Calculated properties

crystal  functional  result
CoO adsorbed on Co(0001)  rev-vdW-DF2  shortest bond from adsorbate Co to surface Co 2.21 Å; closest O(ads)–Co(surf) contact 1.92 Å; d_Co–O of the adsorbed species 1.96 Å
Co(CO)2 adsorbed on Al/Co-terminated CoAl(110)  rev-vdW-DF2  shortest bond from adsorbate Co to surface Co 2.23 Å; closest Co(ads)–Al(surf) contact 2.67 Å; closest C(ads)–Co(surf) contact 1.81 Å; closest C(ads)–Al(surf) contact 2.48 Å; d_Co–C of the adsorbed species 1.89 Å; r_max(C–O), adsorbate-internal bonds 1.25 Å